Computed values

rSCAN gives NiCuAl3 in P3m1 (pressurized to 5 GPa) an electronic DOS in a window of about ±0.2 eV centered on the Fermi energy of 0.184 states/eV per atom.

PBE+D3 predicts that Ga3P2Sb in I-4m2 has a bulk modulus B_0 of 64 GPa.

SevenNet-0+D3(BJ) (machine-learned potential) predicts that Sb2OSe2 in P4/nmm (-2% uniaxial strain along [100]) has an average volume per atom of 22.0 Å3/atom.

GGA-PBE predicts that VPtNi in Pmmm (-3% equibiaxial strain in (001)) has an electronic DOS in a window of about ±0.2 eV centered on the Fermi energy of 0.734 states/eV per atom.

r²SCAN gives PbSnO2Te in I4mm an electronic DOS in a window of about ±0.2 eV centered on the Fermi energy of 0.269 states/eV per atom.

PBE+D3(BJ) predicts that W2TiReS8 in P3m1 (-1% [11-20] uniaxial strain) has an average transverse strain of 0.217 %.

GGA-PBE predicts that ZnSiPAs in R3m (-3% biaxial strain in the (0001) plane) has a calculated band-gap energy of 0.00 eV.

GFN1-xTB (tight binding) predicts that SnSi7 in P-43m has a bulk modulus B_0 of 85 GPa.

PET-OMAD-S (machine-learned potential) predicts that InGa2P3 in P3m1 (-2.4% equibiaxial strain in (11-20)) has a strain energy E_s of 11.63 meV atom⁻¹ and an average of the two in-plane principal stresses (tension taken as positive) of -3.614 GPa.

r2SCAN+SOC gives Y3ScRh4 in Im-3m (remark: doubtful: it includes the strain energy of another functional's geometry) a formation energy per atom of -0.91 eV per atom.

PET-OMAD-S (machine-learned potential) gives InB5AsSb5 in Cm an average volume per atom of 19.2 Å3/atom.

GGA-PBEsol predicts that zinc-blende gallium(III) antimonide in F-43m has an average volume per atom of 28.5 Å3/atom.

LDA gives Zr2MoHfSi4 in Pm an average volume per atom of 16.0 Å3/atom.

HSE06@PBE predicts that zirconium(IV) carbide in P6_3mc has a calculated E_g^dir of 1.317 eV.

GGA-PBEsol predicts that a sheet of V2MoO8 (remark: doubtful) has an IP of 8.24 eV.

PET-MAD-S 1.6 (machine-learned potential) predicts that In2PN in P-4m2 (pressurized to 2 GPa) (remark: without LO-TO splitting) has a highest-frequency Γ mode without LO–TO splitting of 449 cm^-1.

GGA-PBE predicts that PbZnTe2 in P-4m2 has an average volume per atom of 38.2 Å3/atom.

GGA-PBEsol predicts that Mo2AlC MAX phase in P63/mmc has an electronic DOS in a window of about ±0.2 eV centered on the Fermi energy of 0.516 states/eV per atom.

r²SCAN gives RbScTi2O6 in I-42m a hole conductivity effective mass (directional harmonic mean) of 1.114 m₀.

PBE+D3(BJ) predicts that HfSSe in P2/m (+1% [001] uniaxial strain) has a strain energy E_s of 0.835 meV atom⁻¹ and a uniaxial stress (tension positive) of 1.228 GPa.

RPBE predicts that BaLaZn2Ge2 in P-6m2 has an electronic DOS in a window of about ±0.2 eV centered on the Fermi energy of 0.433 states/eV per atom.

r²SCAN gives LiCuTi4S8 in F-43m (-2% [111] uniaxial strain) (remark: doubtful) an electronic DOS in a window of about ±0.4 eV centered on the Fermi energy of 0.471 states/eV per atom.

WC gives YNb3C3 in P-6m2 (+3% equibiaxial strain in (0001)) an electronic DOS in a window of about ±0.2 eV centered on the Fermi energy of 1.092 states/eV per atom.

GGA-PBE predicts that W2Nb3 in Fmmm (-1% equibiaxial strain in (001)) has an electronic DOS in a window of about ±0.2 eV centered on the Fermi energy of 0.739 states/eV per atom.